indium gallium oxide (amorphous, 1 In per 5 Ga), Ga atom (neighbours O at 1.85, 1.91, 1.92, 1.93 and 2.11 Å; nearest metal Ga at 2.82 Å; 4.23 Å from the defect) at an O vacancy (charge +1; the missing O was bonded to 1 In and 2 Ga; nearest metals In at 2.1 Å, Ga at 2.2 Å, Ga at 2.4 Å, Ga at 2.8 Å and Ga at 2.8 Å) by LAK on r²SCAN geometries (remark: not checked against measurements; a learned potential made the glass; the isotropic part lacks core polarization; this form is never the stable one in HSE06) -> ⁶⁹Ga isotropic HFC constant 42.7 MHz, ⁶⁹Ga hyperfine tensor eigenvalue closest to zero 41.1 MHz, ⁶⁹Ga hyperfine principal value (intermediate in magnitude) 41.3 MHz, largest-magnitude principal value of the ⁶⁹Ga hyperfine tensor 45.5 MHz
amorphous Ga2O3, Ga atom (neighbours O at 1.77, 1.81, 1.86 and 1.90 Å; nearest metal Ga at 2.82 Å; 5.41 Å from the defect) at an O vacancy holding one H (charge 0; as H on metal; the missing O was bonded to 3 Ga; nearest metals Ga at 1.5 Å, Ga at 2.0 Å, Ga at 3.0 Å, Ga at 3.2 Å and Ga at 3.3 Å) by DFT-r2SCAN (remark: not checked against measurements; a learned potential made the glass; this method's Ga and In couplings were 30 to 70% too small in two measured radicals; the isotropic part lacks core polarization; this form is never the stable one in HSE06) -> ⁶⁹Ga isotropic HFC constant 61.9 MHz, ⁶⁹Ga hyperfine tensor eigenvalue closest to zero 60.1 MHz, ⁶⁹Ga hyperfine principal value (intermediate in magnitude) 60.2 MHz, largest-magnitude principal value of the ⁶⁹Ga hyperfine tensor 65.3 MHz
gallium zinc oxide (amorphous, 2 Ga per 1 Zn), Ga atom (neighbours O at 1.88, 1.92, 1.99 and 2.00 Å; nearest metal Ga at 2.91 Å; 1.65 Å from the defect) with the most spin in its sphere at an O vacancy (charge +1; the missing O was bonded to 2 Ga and 1 Zn; nearest metals Ga at 1.6 Å, Zn at 1.8 Å, Ga at 3.1 Å, Zn at 3.3 Å and Ga at 3.5 Å) by LAK on r²SCAN geometries (remark: not checked against measurements; a learned potential made the glass; the isotropic part lacks core polarization; this form is never the stable one in HSE06) -> ⁶⁹Ga isotropic HFC constant 2251 MHz, ⁶⁹Ga hyperfine tensor eigenvalue closest to zero 2195 MHz, ⁶⁹Ga hyperfine principal value (intermediate in magnitude) 2199 MHz, largest-magnitude principal value of the ⁶⁹Ga hyperfine tensor 2359 MHz
gallium zinc oxide (amorphous, 5 Ga per 1 Zn), Ga atom (neighbours O at 1.82, 1.87, 1.94 and 1.97 Å; nearest metal Ga at 2.84 Å; 1.64 Å from the defect) at an O vacancy with one H 2.3 Å away (charge 0; as H on metal; the missing O was bonded to 3 Ga; the metals nearest to the vacant site are Ga at 1.6 Å, Ga at 1.7 Å, Ga at 1.9 Å, Zn at 3.2 Å and Ga at 3.3 Å) by DFT-r2SCAN (remark: not checked against measurements; a learned potential made the glass; this method's Ga and In couplings were 30 to 70% too small in two measured radicals; the isotropic part lacks core polarization; this form is never the stable one in HSE06) -> ⁶⁹Ga isotropic HFC constant 684 MHz, ⁶⁹Ga hyperfine tensor eigenvalue closest to zero 654 MHz, ⁶⁹Ga hyperfine principal value (intermediate in magnitude) 657 MHz, largest-magnitude principal value of the ⁶⁹Ga hyperfine tensor 742 MHz